DFT results

With r2SCAN+rVV10, we obtain for a neutral selenium vacancy in trigonal Cr2S3Se in P3m1 (calculated in a cell of 24 atoms) (remark: doubtful) a mean outward shift of the defect site's first shell of neighbours of 0.165 Å and a largest shift of a host atom of 0.299 Å.
With DFT (r2SCAN), we obtain for a neutral zinc vacancy (next to 1 Pt and 2 Zn) in orthorhombic Y2PtZn3 in Pmm2 (calculated in a cell of 24 atoms) a mean outward shift of the defect site's first shell of neighbours of 0.027 Å and a largest shift of a host atom of 0.115 Å.
Calculations on a neutral Mo-on-Pd antisite (next to 2 Mg, 2 Mo and 8 Pd) in MgMoPd6 in P4/mmm (32-atom cell) with DFT (r2SCAN) yield a mean outward shift of the defect site's first shell of neighbours of -0.008 Å and a largest shift of a host atom of 0.118 Å.
With DFT (r2SCAN), we obtain for neutral silver on the tellurium site in hexagonal Sc6AgTe2 in P-62m (calculated in a cell of 27 atoms) a mean outward shift of the defect site's first shell of neighbours of -0.022 Å and a largest shift of a host atom of 0.061 Å.
Calculations on a neutral oxygen vacancy (4-fold site) in orthorhombic BaH4O3 in Pmc2_1 (calculated in a cell of 32 atoms) with hybrid DFT (HSE06) yield a mean outward shift of the defect site's first shell of neighbours of -0.679 Å and a largest shift of a host atom of 0.709 Å.
With DFT (r2SCAN), we obtain for a neutral Mo vacancy in TaW6Mo in Cmmm (32-atom cell) a mean outward shift of the defect site's first shell of neighbours of -0.025 Å and a largest shift of a host atom of 0.027 Å.
With DFT (PBEsol), we obtain for a neutral copper vacancy (site 6 of 6) in monoclinic Mg3Cu8In in Cm (calculated in a cell of 36 atoms) a mean outward shift of the defect site's first shell of neighbours of -0.035 Å and a largest shift of a host atom of 0.067 Å.
With DFT (r2SCAN), we obtain for a neutral tin vacancy (site 2 of 2) in orthorhombic SnGe2Si2 in Imm2 (calculated in a cell of 30 atoms) a mean outward shift of the defect site's first shell of neighbours of -0.360 Å and a largest shift of a host atom of 0.455 Å.